DFT results

PBE predicts that CoNiCu in P3m1 has an E_f of 0.06 eV atom⁻¹.
MACE-MPA-0 (machine-learned potential) predicts that BaSrPb₂O₆ in Pmma (Pmma-type order, 33% pairs of dissimilar atoms) has an E_f of -1.86 eV atom⁻¹.